[HSE06 on r2SCAN geometries] amorphous Ga-Zn oxide (Ga:Zn = 1:1), Zn atom (bonded to 4 O; 3.50 Å from the defect) at an O vacancy holding one H (charge +1; as H on metal; the missing O was bonded to 3 Ga; nearest metals Ga at 1.7 Å, Ga at 2.0 Å, Ga at 2.7 Å, Zn at 3.2 Å and Zn at 3.2 Å) (remark: such values missed their lab check; a learned potential made the glass): ⁶⁷Zn quadrupolar coupling constant C_Q = 16.6 MHz
[r2SCAN+rVV10//rev-vdW-DF2] SiCl2N(CH3)2* dissociation to N(CH3)2* and SiCl2* on the Si termination of ZrSi2(021) (c < a < b setting) (remark: not checked against measurements): reaction energy relative to isolated adsorbed species, without coadsorbate interactions = -0.58 eV
[harmonic transition-state theory on optB88-vdW//rev-vdW-DF2] elementary step SiF2I* → SiF2* + I* over the silicon-terminated (021) facet of C49-phase TiSi2 (axis convention a < c < b) (remark: the same calculation in rev-vdW-DF2 missed its lab check on barriers; the surface itself rearranges; an earlier saddle may be higher): log10 of the reverse rate constant in s⁻¹ at 300 °C, per site at unit coverages = 5.8
[B2GP-PLYP-D3(BJ)//ωB97X-D3(BJ)] gaseous Ru(CO)(PF3), name: carbonyl(trifluorophosphine)ruthenium (remark: a ground state's spin is unsure): singlet–triplet electronic energy gap (E_T − E_S) = 0.41 eV